Crystal & Space group & Case & Method & Remark & Result \\
\hline
SiO2/4H-SiC(1-100) interface & - & Si dangling bond (backed by three C) (charge 0; spin moment 1 μB; 0.3 Å into the 4H-SiC from the interface; nearest its centre are Si at 0.0 Å, C at 1.9 Å and C at 1.9 Å) in a stack & PBEsol on HSE06 geometries & atoms' shifts narrowly missed their lab check; one small model of the interface & initial-state Si 2p binding-energy shift caused by the defect (one atom 0.0 Å from the defect's centre) 0.19 eV; initial-state C 1s binding-energy shift caused by the defect (mean over 3 atoms 1.9 Å from the defect's centre) 0.11 eV; initial-state Si 2p binding-energy shift caused by the defect (mean over 4 atoms 3.0 Å from the defect's centre) 0.01 eV; initial-state Si 2p binding-energy shift caused by the defect (mean over 5 atoms 3.1 Å from the defect's centre) 0.01 eV; initial-state O 1s binding-energy shift caused by the defect (one atom 3.3 Å from the defect's centre) 0.01 eV; initial-state O 1s binding-energy shift caused by the defect (mean over 3 atoms 3.4 Å from the defect's centre) 0.01 eV \\
monoclinic ZrO2 & P21/c, #14 & vanadium replacing Zr, total magnetic moment 0 μB for q = +1 and 1 μB for q = 0 & HISS & from an extrapolated curve; such barriers missed their lab check, and real ones can be far lower & classical capture barrier from the configuration-coordinate curves (electron capture at charge +1) 1.81 eV \\
Bi substituting for Ti in amorphous Ti47N33O20 & - & averaged over the different sites & PBEsol on r2SCAN geometries & not checked against measurements; a learned potential made the glass; only 2 sites gave a value; sites were chosen for an easy hop of the host's atom & binding energy to a neighbouring Ti vacancy (positive if they attract) 0.41 eV \\
amorphous In2O3 (a-In2O3) & - & O atom (bonded to 4 In; 3.36 Å from the defect) at interstitial H (charge -1; as a hydroxyl; nearest metals In at 2.5 Å, In at 2.6 Å, In at 2.7 Å, In at 2.9 Å and In at 3.0 Å) & HSE06 on r2SCAN geometries & such values missed their lab check; a learned potential made the glass; it may ionize in a larger cell; metals trap two of the electrons, and in HSE06 such forms are almost never as stable as charge +1 & quadrupole coupling C_Q of ¹⁷O 2.52 MHz \\
ordered Hf0.5Zr0.5O2 & Pc, #7 & N(O)-Ti(Hf) associate, ordered alloy, lowest-energy configuration for each charge state & DD-r2SCAN & its two charges lie on unlike sites or axes; not checked against measurements & transition level above valence band (+1/-1) 2.43 eV; pressure coefficient of the transition level's height above the valence band (+1/-1) 0 meV/GPa; pressure coefficient of the transition level's depth below the conduction band (+1/-1) 13 meV/GPa \\
monoclinic HfO2 & - & La(Hf)-Li(i) associate, energetically preferred configuration in each charge state & DD-r2SCAN & the supercell may bias an open shell's anisotropy; not checked against measurements & lowest principal value of the elastic dipole (positive if it expands the crystal) (charge +1, Fermi level at the valence band top) 17.5 eV; middle principal value of the elastic dipole (positive if it expands the crystal) (charge +1, Fermi level at the valence band top) 27.4 eV; highest principal value of the elastic dipole (positive if it expands the crystal) (charge +1, Fermi level at the valence band top) 35.0 eV \\
anatase (TiO2) & - & Cu(Ti) center, total magnetic moment 4 μB for q = +1 and 3 μB for q = 0 & HISS & the same atoms are lower as another defect; a real capture probably passes through an excited state; such barriers missed their lab check, and real ones can be far lower & Marcus capture barrier (electron capture at charge +1) 0.65 eV \\
α-cristobalite SiO2(101) with 4.9 single silanols per nm² & - & band of the Si-O stretch of O bonded to Hf and Si (mixed with the Hf-O stretch of O bonded to Hf and Si; one mode per cell) at the reacting site before the step O-Hf(C5H5)(NMe2)2* → O-HfH(C5H5)(NMe2)* + MeN=CH2 (earlier: HfCp(NMe2)3 binds at O-H and loses NMe2 as HNMe2), 1.6 nm² cell & DFT-PBEsol & such values missed their lab check in r2SCAN+rVV10 & harmonic wavenumber 1017 cm-1 \\